Calculated properties

We ran r²SCAN on cubic HfRhAs in #216 (cell parameters taken from TiRhAs) and found that its lowest ω_opt(Γ) (< 0 if imaginary) is 209.8 cm⁻¹, its ε∞ (isotropic average) is 14.42, its directionally averaged long-wavelength refractive index is 3.797 and its birefringence (ne − no) is 0.000.